Simulation summary

compound & system & functional & remark & ΔE$_{rxn}$ of the conversion [eV] \\
\hline
clean rutile TiO$_{2}$(110) surface & reaction Ti* + 2 GaCl3(g) → [2 Ga in Ti's place, with 2 Cl adsorbed]* + TiCl4(g) at a top Ti atom (originally bonded to 5 O), in-plane supercell area: 1.15 nm2 & RPBE//r2SCAN+rVV10 & not checked against measurements; sensitive to the slab's thickness; the new atom lies far from the old one's site & -0.04 \\